Simulation summary

the reaction Ru(dmbd)(CO)3* → Ru(CO)3* + dmbd* on Ru(10-15) precovered with 5.9 NH per nm², 1.69 nm² cell, dmbd: 2,3-dimethylbutadiene
functional: harmonic transition-state theory on optB88-vdW//rev-vdW-DF2
remark: the same calculation in rev-vdW-DF2 missed its lab check on clean surfaces' barriers; the layer rearranges into a higher form than its reference, and a lower one may exist; the search may have missed a lower arrangement of the layer; may be too fast, as any rise to the separated fragments isn't counted
log10 of the reaction probability per collision from the gas (300 °C, if the layer doesn't block it): 0.0

reaction Mo(CH2CHCH2)Cp(CO)2* → Mo(cyclo[CCHCHCHCH])(CH2CHCH2)(CO)2* + H* on Mo(110) precovered with 9.1 NH per nm², surface cell area 1.75 nm²
functional: harmonic transition-state theory on RPBE//rev-vdW-DF2
remark: the layer has a lower arrangement that the search missed; the barrier may be too high, as the path starts above the reactants' lowest state; the layer rearranges into a higher form than its reference, and a lower one may exist; may be too fast, as any rise to the separated fragments isn't counted
log10 of the reaction probability per collision from the gas (300 °C, if the layer doesn't block it): -36.2